| crystal | case | method | remark | result |
|---|---|---|---|---|
| hexagonal MgB2 (10-10) on top of trigonal Pd3P2S8 (0001) | - | r2SCAN+rVV10 with HSE06 band edges | this method failed a lab check: a barrier's change between two metals on one substrate | n-SBH 0.55 eV; p-SBH 1.98 eV |
| Si-for-Ga/In substitution at the TiN(001)/In0.5Ga0.5As(001) heterointerface | 1.44 × 10¹⁴ atoms per square centimeter | r2SCAN | a nearly equal site gives another shift; the Fermi level reaches a band edge; an idealized interface; this method failed its lab check on Si and Ge | electron SBH -0.30 eV; hole barrier height 0.59 eV |
| Co3Ir electrode on a-SiO2 | - | r2SCAN with HSE06 band edges | a learned potential made the glass; doubtful | p-SBH 4.887 eV |
| largely disordered VZr electrode on a-ZrO2 | - | r2SCAN with HSE06 band edges | a learned potential made the glass; doubtful | p-SBH 4.224 eV |
| interfacial B on Si lattice sites at the Al(001)/Si(001) contact | 1.69 × 10¹⁴ atoms per square centimeter | r2SCAN | a lone dopant may differ; an idealized interface; this method failed its lab check | electron SBH 0.69 eV; hole barrier height 0.09 eV |
| cubic Si (111)/monoclinic MgGeO3 (11-1) heterostructure | - | r2SCAN+rVV10 with HSE06 band edges | - | hole barrier from Si into MgGeO3 3.39 eV; electron barrier from MgGeO3 into Si -0.08 eV |
| interstitial H at the C49-TiSi2(010)/Si0.5Ge0.5(001) interface | 1.62 × 10¹⁴ atoms per square centimeter | r2SCAN | an idealized interface; this method failed its lab check | bulk-to-interface segregation energy ΔE_seg (Si0.5Ge0.5 bulk reference) -1.75 eV; segregation energy from bulk C49-TiSi2 -1.05 eV; partition energy between C49-TiSi2 and Si0.5Ge0.5 (E in C49-TiSi2 minus E in Si0.5Ge0.5) -0.70 eV; change in n-type Schottky barrier height (doped − undoped) 0.01 eV |
| Pca21 HfO2(100) on Pnma GeS(001) | - | r2SCAN+rVV10 | - | ideal work of separation 0.41 J/m^2; minimum distance across the interface d_min 2.80 Å; potential step due to the interface dipole 0.34 eV |